Simulation summary

| Compound | Space group | System | Theory | Remark | Result |
|---|---|---|---|---|---|
| ZrTa₂N (zirconium tantalum nitride) | P4/nmm | - | HSE06 | - | theoretical band gap 0.0 eV |
| Li₂PbGeCl₆ | R3 | - | HISS | - | theoretical band gap 5.2 eV |
| Sc₄AsSb₂Bi | P2/m | -1.2% biaxial strain in the (001) plane | r2SCAN | - | volume 24 Å³/atom |
| CaSnSb₂O₈ | Cmmm | - | PBEsol | doubtful: it relaxed to a cell whose proportions differ from the given one's by over 8% | formation energy -1.8 eV/atom |
| KNaIn₂I₄ (potassium sodium indium iodide) | P2/m | - | PET-OMAD-S (machine-learned potential) | - | volume 39 Å³/atom |
| LaGaOS₂ | Pca2₁ | - | SevenNet-l3i5 (machine-learned potential) | - | shear modulus (Hill average) 31.34 GPa; Young's modulus (Hill average) 79.95 GPa; Poisson's ratio (Hill average) 0.275; longitudinal speed of sound in a polycrystal 4.660 km/s; transverse speed of sound in a polycrystal 2.595 km/s; elastic Debye temperature 313.8 K |
| InGa₂Al₃As₄Sb₂ | Cm | +3% uniaxial strain along [100] | HSE06 | - | theoretical smallest direct gap 0.710 eV |
| YInGa₂N₄ (yttrium indium gallium nitride) | I4̄ | -3.6% biaxial strain in the (001) plane | r2SCAN | - | volume 14 Å³/atom |
| CsAgH₂I₄ | I422 | - | PBEsol | - | volume 32 Å³/atom |
| TiTa₃Si₂ (titanium tantalum silicide) | Fmm2 | - | PBEsol+DMFT | - | largest lasting moment of a d shell in the paramagnet 0.081 μB; largest instantaneous moment of a d shell 1.609 μB; mass enhancement of the quasiparticles 1.043 |
| VRu₂Zn intermetallic | P4/mmm | -1.5% uniaxial strain along [110], other dimensions held | vdW-DF-cx | - | density of states within about 0.2 eV of the Fermi level 0.667 states/eV per atom; mean Fermi velocity 3.592 10⁵ m/s; energy relative to the unstrained cell 4.099 meV/atom; uniaxial stress, positive in tension -6.484 GPa |
| LuWF₆ (lutetium tungsten fluoride) | Fm3̄m | - | r2SCAN+SOC | - | density of states within about 0.2 eV of the Fermi level 1.132 states/eV per atom |
| CsKLiInCl₆ | P3m1 | - | r2SCAN | - | formation energy -1.9 eV/atom |
| Mg4NiRh | Cmmm | -2% biaxial strain in the (010) plane | PET-OMat-S (machine-learned potential) | - | volume 17 Å³/atom |
| Nb₂Se (niobium selenide) | P4/nmm | - | HSE12+SOC | - | density of states within about 0.2 eV of the Fermi level 0.495 states/eV per atom |
| ScNi2Al | P4/mmm | - | mBEEF | - | formation energy -0.6 eV/atom |
| AgCuAl₂Te₄ (silver copper aluminum telluride) | I4̄ | - | r2SCAN | - | theoretical band gap 1.6 eV |
| MgCa₃O₄ (magnesium calcium oxide) | P4̄3m | - | r2SCAN | - | theoretical smallest direct gap 3.423 eV |
| IrZnCuGa intermetallic | F4̄3m | - | optB88-vdW | - | density of states within about 0.2 eV of the Fermi level 0.397 states/eV per atom; mean Fermi velocity 8.022 10⁵ m/s |
| CsMgBiBr6 | P312 | - | PBEsol | doubtful | hole mass (harmonic mean over directions) 5.615 m_e |
| NiVF₆ (nickel vanadium fluoride) | R3̄ | on the lattice of NiWF6 | r2SCAN | - | largest spin moment on one atom 1.755 μB |
| AsTeBr | P6₃mc | - | PBEsol+D3(BJ) | doubtful | mean electron effective mass 0.26 m_e |
| Ca2WSe5 | C2 | - | PET-OMAD-S (machine-learned potential) | - | bulk modulus 24 GPa |
| Zr₆Cr₃CuIr₂ intermetallic | Cmmm | - | TM | - | theoretical band gap 0.0 eV |
| RbTlSiSe₃ | P1 | - | HSE06 | - | theoretical band gap 2.6 eV |
| RbIrF6 | R-3m | on the lattice of KIrF6 | r2SCAN | - | largest spin moment on one atom 1.062 μB |
| BeZn₃Te₄ (beryllium zinc telluride) | I4̄2m | -2% biaxial strain in the (001) plane | HSE06 | - | theoretical smallest direct gap 2.780 eV |
| BeCd2ZnS4 | R3m | - | r2SCAN | - | formation energy -0.9 eV/atom |
| Ga₃AlPAs₃ | P3m1 | -1% biaxial strain in the (0001) plane | HSE06 | without LO-TO splitting | highest zone-center phonon frequency 390 cm-1 |
| Ca₂GeO₄ | Fddd | - | HSE06+BSE | - | refractive index at 589 nm with excitons 1.849 |
| LaLu₃N₂Se₂F₂ | Cm | +1% biaxial strain in the (010) plane | r2SCAN+D3(BJ)-ATM+SOC | - | theoretical band gap 1.9 eV |
| Lu₃MoO₆ (lutetium molybdenum oxide) | R3̄ | on the lattice of Y3MoO6 | r2SCAN | - | net magnetic moment 0.3 μB/atom |